Computed values

Within r2SCAN+rVV10, an AgAlS$_2$(101) [I-42d]/BaTe$_3$(001) [P-42$_1$m] junction is found to have a work of separation of 0.542 J/m², a shortest distance across of 2.73 Å and an interface dipole of 0.210 eV.

Within r2SCAN+rVV10, an InGaP$_2$(001) [P-4m2] [zincblende (100)]/BiOF(001) [P4/nmm] junction is found to have a work of separation of 0.461 J/m², a shortest distance across of 2.06 Å and an interface dipole of 1.25 eV.

Within r2SCAN+rVV10, I4/mmm Mn2Au(103) on Im-3m W(110) is found to have a work of separation of 4.78 J/m², a shortest distance across of 2.71 Å and a contact potential of -0.477 eV.

Immm Nb3B4(001) on F-43m BP(110) was studied in r2SCAN+rVV10 with HSE06 band edges (remark: this method failed a lab check: a barrier's change between two metals on one substrate), where its electron barrier equals 1.38 eV and its hole barrier equals 0.567 eV.

Within r2SCAN+rVV10, a GeS(100) [Pnma]/Sb$_2$Te$_3$(0001) [R-3m] junction is found to have a work of separation of 0.332 J/m², a shortest distance across of 3.58 Å and an interface dipole of 0.00449 eV.

Within r2SCAN+rVV10 with HSE06 band edges, a film of Al$_5$C$_3$N(0001) [P6$_3$/mmc] on Bi$_2$MoO$_6$(110) [Pca2$_1$] is found to have a valence offset (film less substrate) of 1.99 eV and a conduction offset (film less substrate) of 1.24 eV.

P-3m1 Ho2O2Se(0001) on P63/m Si3N4(0001) was studied in r2SCAN+rVV10 with HSE06 band edges (remark: 4f levels left out), where its valence offset (film less substrate) equals 0.00914 eV and its conduction offset (film less substrate) equals -2.82 eV.

Within r2SCAN+rVV10, a Zr$_2$Se(010) [Pnnm]/YVO$_4$(100) [I4$_1$/amd] junction is found to have a shortest distance across of 2.05 Å and an interface dipole of -0.623 eV.